With r2SCAN+rVV10, we obtain for a (100)-oriented Sn2GaNb5 surface (space group #140) a work function φ of 4.39 eV.
With r²SCAN, we obtain for a (101)-oriented InSc3O2 surface (space group #59) a work function φ of 3.51 eV.